Simulation summary

According to HSE06, Zn2SiO4 in I-42d has a calculated minimum direct band gap of 4.80 eV. In experiments on Zn2SiO4 (willemite, R-3), the band gap is 5.4 eV.
At the r2SCAN+rVV10 level, Ir3Ge2Te in Pnma, orthorhombic shows a volumetric mass density of 13.98 g/cm³, a cohesive energy of 5.73 eV/atom and a D(EF) of 0.17 per eV per atom.
According to TASK, ordered Ga0.5Al0.5Ge0.5Si0.5As in P3m1, trigonal has a calculated band gap Eg of 1.77 eV.
According to r2SCAN, Sn2GeTe3 in P3m1 has a magnetic moment of 0.00 μB/atom.